Computed values

We ran DFT-LDA on NiMo<sub>3</sub>Ta<sub>2</sub> [#166] (remark: doubtful: it includes the strain energy of another functional's geometry) and found that its energy of formation is 0.01 eV per atom.

We ran RS-DDH on ordered Sc<sub>0.5</sub>Ga<sub>0.5</sub>N [#26] and found that its theoretical band gap is 3.73 eV.